compound  space group  case  expt.  functional  calculated Eg [eV]
Sc4AsP2S  Cmmm  -  -  PBEsol  0.00
TeAsCl  P63mc  -  -  HISS  1.90
Pt₅Se₇Te₃  Cm  two-dimensional structure, 1 monolayer  -  HSE06+D3(BJ)  1.40
MgPdGa  P-62m  (10-10) surface, 8.5 Å film  -  HSE06  0.00
MnNi5  Cmmm  (010) surface, 5.2 Å film  -  HSEsol  0.00
(1 0 0) Ag₅Cu₂ surface  C2/m  9.5 Å slab  -  r2SCAN  0.00
(0 1 0) AsGa₄InSb₄ surface  Cm  6.5 Å slab  -  HSE06  0.60
NbRu₃Ti₂  P4/mmm  -  -  PBEsol  0.00
Ni4ZnAl  C2/m  (100) surface, 15.3 Å film  -  HISS  0.00
(1 1 0) AlAu₂ surface  Fm3̄m  12.7 Å slab  bulk AlAu2 (phase not stated): band gap 0 eV (metallic, no gap)  HSE03  0.00
BaRuO3  P63mc  -  -  PBEsol  0.00
(1 0 0) HfNb₂Si₂Zr surface  I4mm  7.6 Å slab  -  rev-vdW-DF2  0.00
CaMgP₂Sr  -  slab model of the (110) surface, ~8 Å thick, indexed on the ordered crystal's axes, outermost Ca replaced by Ba  -  HSE06  1.22
(0 0 1) HfS₂ surface  Fd3̄m  5.1 Å slab  bulk HfS2 (C6): band gap 1.96 eV (indirect)  r²SCAN+D3(BJ)  1.81
Fe3Co5Pt  Imm2  -  -  HSE06  0.00
(1 1 0) CuGaIrPd surface  F4̄3m  8.4 Å slab  -  HISS  0.00
(0 1 0) Al₂As₄In₃Sb surface  Imm2  8.5 Å slab  -  HSEsol+SOC  1.24
MgCd2O3  Cc  (010) surface, 10.4 Å film  -  HISS  3.11
KNaMg2Bi2  P4mm  -  -  evGW@r²SCAN  0.97
Al₃As₂GaP₂  Amm2  -  -  HSE06  1.91
(0 0 1) HgPd surface  P2₁3  13.0 Å slab  -  r2SCAN  0.00
CrLaS₃  Pnma  -  -  PBEsol+DMFT  0.79
K₂S₃  Cmc2₁  -  -  HSE06  2.49
MgMoSe₄  P2/c  -  -  TPSS  0.00
BaRhPtIn2  P4/nmm  (100) surface, 7.0 Å film  -  HSE06  0.00
B₂V  -  slab model of the (101̄1) surface, about 8 Å thick, with titanium in place of the outermost vanadium  -  r2SCAN  0.00
(1 1 0) IrV₃ surface  Fm3̄m  8.4 Å slab  bulk IrV3 (A15, Pm-3n): band gap 0 eV (a metal, no gap)  HSE06  0.00
AlRuZr  P6̄2m  -  -  HSE06  0.00
HfTa2C2  Immm  (010) surface, 6.5 Å film  -  HSE06  0.00
AlTi₂  P6̄2m  -  -  PBEsol  0.00
(112̄0) CrFrSe₂ surface  R3m  3.9 Å slab  -  rMGGAC  0.00
(101̄0) Cu₃Ge surface  P6₃/mmc  13.6 Å slab  -  PBEsol  0.00